According to TM, Pd6BBi2 [Fm-3m] has a DOS within ~0.2 eV of E_F of 0.531 states/eV per atom.
According to HSE06 hybrid DFT, CdHg2ZnTe4 [R3m] (on the lattice of PbHg2ZnTe4) has a DOS within ~0.2 eV of E_F of 0.406 states/eV per atom.
At the DFT-LDA level, CrRu3 [Pmm2] shows a DOS within ~0.2 eV of E_F of 1.003 states/eV per atom and a mean magnitude of the group velocity on the Fermi surface of 3.841 10⁵ m/s.
According to r2SCAN meta-GGA, RhCu3Al6 [P3m1] has a DOS within ~0.2 eV of E_F of 0.163 states/eV per atom, a G_Hill of 86.23 GPa, an isotropic Young's modulus in the Voigt–Reuss–Hill (VRH) scheme of 210.9 GPa, a C11 of 235.9 GPa, a C12 of 80.92 GPa and a C13 of 50.00 GPa.